compound  symmetry  method  compression modulus [GPa]  experiment
ruthenium metal  Fm-3m  DFT-PBEsol  344  Ru (P63/mmc): bulk modulus 320.8 GPa (298 K, isothermal)
CMoW  P3m1  PET-MAD-S 1.6 (machine-learned potential)  289  -
Al2BaP2  P63/mmc  DFT-PBE  59  -
copper aluminum telluride  P3m1  DFT-PBEsol  55  -